- ScTi3 (P63/mmc, no. 194): DFT (r2SCAN) crystallographic density D_x 4.15 g/cm3, cohesive energy E_c 4.45 eV atom⁻¹, Fermi-level density of states 0.841 per eV per atom
- Ni2GaAl2 (P3m1): DFT (r2SCAN) crystallographic density D_x 5.94 g/cm3, ΔE vs. competing phases -8 meV atom⁻¹, cohesive energy E_c 4.45 eV atom⁻¹, Fermi-level density of states 0.24 per eV per atom
- Re2SiO6 (P-31m, no. 162): DFT (PBEsol) crystallographic density D_x 9.98 g/cm3, ΔE vs. competing phases 44 meV atom⁻¹
- TiWO4 (P21/c, no. 14): r2SCAN+rVV10 crystallographic density D_x 7.59 g/cm3, ΔE vs. competing phases 27 meV atom⁻¹, cohesive energy E_c 6.86 eV atom⁻¹, Fermi-level density of states 0.20 per eV per atom
- MgPt (Pm-3m, no. 221), no spin: r2SCAN+rVV10 crystallographic density D_x 11.94 g/cm3, cohesive energy E_c 4.82 eV atom⁻¹, Fermi-level density of states 0.456 per eV per atom
- TaIr2 (I41/amd, no. 141): DFT (r2SCAN) crystallographic density D_x 20.59 g/cm3, ΔE vs. competing phases -5 meV atom⁻¹, cohesive energy E_c 8.09 eV atom⁻¹, Fermi-level density of states 0.38 per eV per atom
- La4Pt3 (R-3c, no. 167): DFT (r2SCAN) crystallographic density D_x 9.70 g/cm3, ΔE vs. competing phases -6 meV atom⁻¹, cohesive energy E_c 5.81 eV atom⁻¹, Fermi-level density of states 0.82 per eV per atom
- Ca3NiN (Cmcm, no. 63): DFT (r2SCAN) crystallographic density D_x 3.05 g/cm3, ΔE vs. competing phases 214 meV atom⁻¹, cohesive energy E_c 3.51 eV atom⁻¹, Fermi-level density of states 0.41 per eV per atom
- Re2B (C2/m, no. 12): DFT (r2SCAN) crystallographic density D_x 18.31 g/cm3, ΔE vs. competing phases 23 meV atom⁻¹, cohesive energy E_c 7.34 eV atom⁻¹, Fermi-level density of states 0.31 per eV per atom
- CsTaAs2 (I-42d): DFT (r2SCAN) crystallographic density D_x 5.05 g/cm3, ΔE vs. competing phases 227 meV atom⁻¹, cohesive energy E_c 3.99 eV atom⁻¹
- Cu2SiTe3 (Cc, no. 9): DFT (r2SCAN) crystallographic density D_x 5.73 g/cm3, ΔE vs. competing phases 23 meV atom⁻¹, cohesive energy E_c 3.32 eV atom⁻¹ [experiment: Cu2SiTe3 (phase not stated): density 5.69 g/cm³ (300 K)]
- LiGa7N7H (P3m1, no. 156): hybrid DFT (HSE06) crystallographic density D_x 5.43 g/cm3, ΔE vs. competing phases 57 meV atom⁻¹